r2SCAN+rVV10 gives Ni3CoPdPt (space group No. 160) a V/N of 12.1 A^3/atom.

DFT (r2SCAN) gives CdLiNaO2 (space group No. 156) a V/N of 12.4 A^3/atom.